Compound	Symmetry	Case	Theory	Remark	Result
p(2×2)-O/Ir(111) (0.25 ML, fcc hollow)	-	surface Ir atom (bonded to H and 9 Ir, and to Si of the adsorbate; 1.1 Å below the adsorbate-free surface's top heavy atom; one of 4 alike) beside reacted Si2H6 (split into HOSi (with O from the slab, on Ir), 4 × H (on Ir) and SiH (on Ir and O)), coverage = 0.98/nm2	RPBE ΔSCF on r2SCAN+rVV10 geometries	its lab check passed, but had no case like this; other products may be lower	Ir 4f7/2 BE (vs. E$_F$, one-point calibration to experiment) 60.71 eV; iridium 4f7/2 core-electron binding energy shift (ΔCEBE) from the same level in the substrate -0.10 eV
CH$_2$CHCH* fragmentation step giving C$_2$H$_2$* + CH$_2$* on an Cu(111) slab	-	-	harmonic transition-state theory on rev-vdW-DF2	this method missed its lab check on barriers	log₁₀ of the forward rate constant k$_f$ (s⁻¹) at 200 °C -2.2; log₁₀ of the forward rate constant k$_f$ (s⁻¹) at 300 °C 0.5; log₁₀ of the forward rate constant k$_f$ (s⁻¹) at 400 °C 2.3; log10(k$_{rev}$/s⁻¹) at 300 °C, per site at unit coverages 7.9
gas-phase dissociation Cu(nacnac)(CO)⁺ → Cu(CO) + nacnac⁺ (rearranged)	-	nacnac: N,N'-dimethyl-2,4-pentanediiminato	ωB97M-V//ωB97X-D3(BJ)	not checked against measurements	reaction energy for dissociation at 0 K 2.20 eV
Al substituting for Ni at the Σ5 (310)[001] symmetric tilt grain boundary in CsCl-type NiAl	-	one antisite atom per 0.78 nm²	RPBE	not checked against measurements	segregation energy at the most stable site, relative to a substitutional site in bulk NiAl (negative = favorable segregation) -0.88 eV
CaF$_2$	Fm$\bar{3}$m	Y-on-Ca substitution	DD-RSH-CAM	a lower state may be missing; the host's gap may be too wide; this method missed its lab check	trap level E$_t$ − E$_v$ (0/+1) 11.86 eV; trap depth E$_c$ − E$_t$ (0/+1) 1.48 eV; trap level E$_t$ − E$_v$ (-1/0) 12.52 eV; trap depth E$_c$ − E$_t$ (-1/0) 0.82 eV
hydroxyl-terminated α-Al$_2$O$_3$(0001) at a bridging OH coverage of 15.3 nm⁻²	-	C atom (in C9H24HfN3; bonded to 2 H, N and C; one of 3 alike) of the adsorbed product of the step O-H* + Hf(NEtMe)4 → O-Hf(NEtMe)3* + HNEtMe, coverage = 0.73/nm2	r2SCAN ΔSCF on r2SCAN+rVV10 geometries	not checked against measurements; the product may have lower forms	C 1s BE shift from C with 2 H, N and C as bonded neighbors in TEMAH vapor -1.56 eV; initial-state part of the C 1s shift (relative to C bonded to 2 H, N and C in gaseous Hf(NEtMe)4) -0.83 eV; final-state (screening) part of the C 1s shift (relative to C bonded to 2 H, N and C in gaseous Hf(NEtMe)4) -0.73 eV
amorphous oxide with a metal composition of In:Ga:Zn = 5:1:6	-	O atom (bonded to 2 In and 2 Zn; 2.82 Å from the defect) at interstitial H (charge -1; as H on metal; nearest metals Zn at 1.7 Å, Zn at 1.7 Å, Zn at 1.8 Å, In at 2.9 Å and Zn at 3.3 Å)	HSE06 on r2SCAN geometries	such values missed their lab check; a learned potential made the glass; usually not the lowest form at this charge; includes a lasting rearrangement of the glass	¹⁷O quadrupole coupling constant (C_Q) -0.87 MHz
interstitial O in a stack of orthorhombic Hf0.5Zr0.5O2 between TiN(111) electrodes	-	6.7 Å from the electrode's outer plane at interface 1, in the orthorhombic Hf0.5Zr0.5O2, 6.3×10¹³ per cm²	r2SCAN meta-GGA	one site in one model; the defect moves or rebonds away from this site; includes a wider rearrangement of the stack; far spins add noise; only one void was searched; not checked against measurements	E$_{form}$ (E$_F$ = electrode Fermi level, μ referenced to molecular O$_2$) -5.48 eV
the aqueous cleavage of the Si-O bond of SiF3-OB(OH)2 (a cluster model of borosilicate glass) by acid hydrolysis with H3O⁺	-	3 further explicit waters, etchant at 1 mol/L, associative path	PBE0-D3(BJ)/SMD//B3LYP-D4	this method missed its lab check; the change with temperature is unreliable; a lower path may exist; probably too high, as the hydronium must stay beside the bond	log10 of the Eyring rate constant per bond (s⁻¹) at 80 °C and 1 M etchant 0.7; log10 of the Eyring rate constant per bond (s⁻¹) at 160 °C and 1 M etchant 1.1
atomic F adsorbed on bare 4H-SiC(11-20)	-	adsorbate loading of 0.93 per nm²	r2SCAN+rVV10	-	net Bader charge of the adsorbate -0.88 e; adsorption-induced vacuum level shift 0.16 eV; absolute net spin population of the adsorbate from Hirshfeld analysis 0.00 μ_B
bare W(110)	-	reaction MoF6 → MoF5* + F* at a full inhibitor layer of aniline (bound by aniline → C6H6N* + ½ H2; 2.0 per nm²), 1.48 nm² cell, gas at 10 Pa	transition-state theory on rev-vdW-DF2//r2SCAN+rVV10	not checked against measurements; an unconfirmed saddle; other bonds change too; with estimated vibrations	log10 of the back-reaction rate constant in s⁻¹ at 400 °C 5.5
neutral Mn atom interacting with a neutral Ta atom in vacuum	-	lowest unrestricted SCF solution located	scalar-relativistic LDA	unlike r2SCAN's	net number of unpaired spins at a separation of 0.4 Å 2; net number of unpaired spins at a separation of 0.7 Å 0.00
fourth transition state in the aqueous cleavage of the Si-O bond of SiF3-OB(OH)3⁻ (a cluster model of borosilicate glass) by HF	-	3 further explicit waters, etchant at 1 mol/L, associative path; at this point: H transfer	ωB97M-V/SMD//B3LYP-D4	-	Wiberg bond order between the central Si and the leaving O 0.43; net atomic charge of the silicon centre from intrinsic atomic orbitals 1.99 e; intrinsic atomic orbital (IAO) charge of the departing oxygen -0.74 e
AlAs	F$\bar{4}$3m	tensile loading in the [100] direction, uniaxial stress state	r2SCAN meta-GGA	on a coarse k-mesh that may miss the band edges	band gap at the r2SCAN maximum stress 0.00 eV
h-BN-like GaN with 16.7% B substitution on the cation sublattice, layers constrained to be planar	-	in-plane cell vectors of the wurtzite phase's (0001) plane scaled by -3% biaxial strain, one special quasi-random Ga$_{40}$B$_8$N$_{48}$ cell	DFT-LDA	not checked against measurements	ΔE relative to the wurtzite film 488.5 meV per formula unit
gaseous Mo(OtBu)6	-	-	PBE0-D3(BJ)	-	magnitude of the dipole moment 0.40 D; HOMO level -6.86 eV; calculated energy difference between the LUMO and the HOMO 4.69 eV; ZPE 1985.4 kJ/mol; S⦵(298 K) 983 J/(mol K); harmonic wavenumber of the strongest infrared band 983 cm⁻¹
electron-induced loss of a singly charged chlorine cation from gas-phase AlCl(OSiH3) leaving neutral Al(OSiH3) and 2 free electrons	-	-	B2GP-PLYP-D3(BJ)//ωB97X-D3(BJ)	not checked against measurements	thermochemical threshold at 0 K 15.85 eV
Ag at the Σ5 (001) twist grain boundary in bcc Mo	-	1 solute atom per 0.99 nm²	r2SCAN meta-GGA	only its sign was checked against measurements	solute-induced change in the work of separation per solute atom in the Rice-Wang model, solute staying where cleavage leaves it (negative = embrittling) -1.55 eV; change in the Griffith work of interfacial separation due to the solute (solute left at the site where cleavage finds it) -0.25 J/m^2
first transition state in the aqueous cleavage of the Si-O bond of Si(OH)2-O in the ring Si(OH)2O(SiH2O) (a cluster model of strained SiO2) by HF2⁻	-	3 further explicit waters, etchant at 1 mol/L, associative path; at this point: Si-F forms and H transfer	B3LYP-D4/C-PCM	-	internuclear distance of the scissile Si–O bond to the leaving group 1.719 Å; imag. freq. (abs. value) 143 cm⁻¹; forming Si–F bond distance 2.357 Å; bond angle between the attacking and departing groups 166 °
Si–O cleavage reaction Si(CH$_3$)(OH)$_2$–OSiH$_3$ + HF + H$_3$PO$_4$ in water (cluster model of low-k OSG)	-	reactants plus 3 explicit H2O, preformed etchant complex conc. 1 M, associative mechanism	LC-ωPBE-D3(BJ)/SMD//B3LYP-D4	this method missed its lab check	Δ‡G at 25 °C (greatest increase from the reactants or any preceding local minimum) 69.1 kJ/mol; log10 of the Eyring rate constant per bond (s⁻¹) at 25 °C and 1 M preassociated etchant 0.7
bixbyite In2O3	Ia-3	Be on In's site, C2-symmetric In site, charge -1, Be relaxed off the site, no free-carrier scattering, 1e20 defects/cm³	PBEsol (partly with r2SCAN force constants) + T-matrix and Boltzmann transport	the same calculation in r2SCAN missed its lab check on dopants that give free carriers; the defect's scattering is probably a little low	thermal conductivity (lattice part, 200 K) 16.6 W/m-K; thermal conductivity (lattice part, 400 K) 8.08 W/m-K; thermal conductivity (lattice part, 600 K) 5.59 W/m-K
V$_2$N	P$\bar{3}$1m	Ru-on-vanadium substitution, chemical potentials bounded by the elemental phases or spontaneous vacancy formation, competing compounds not considered	optB86b-vdW on r2SCAN geometries	not checked against measurements	heat of solution of bulk ruthenium at the V-rich limit 2.03 eV; heat of solution of bulk ruthenium at the N-rich limit 0.38 eV
Chevrel phase InMo6Se8	R-3	r2SCAN structure	r2SCAN + Boltzmann transport with a constant mean free path	this method missed its lab check; a component's sign depends on the scattering that is assumed; the bands' parts of the mean Hall coefficient nearly cancel, so unequal scattering could change even its sign	ordinary R$_H$ at 295 K (H ∥ a, low-field limit, negative if electron-like) 1.65 ×10⁻¹⁰ m³/C; normal Hall coefficient at 295 K in a weak magnetic field parallel to c (negative for n-type conduction) -5.75 ×10⁻¹⁰ m³/C; ordinary Hall coefficient R$_0$ in the weak-field limit at 295 K, averaged over directions (negative for electron-like carriers) -0.817 ×10⁻¹⁰ m³/C
flat-layered hexagonal phase of AlN, with out-of-plane buckling not allowed	-	lattice-matched in plane to wurtzite (0001), biaxially strained by -3%	DFT (PBEsol)	not checked against measurements	unit-cell parameter a 3.020 Å; c-axis length 4.567 Å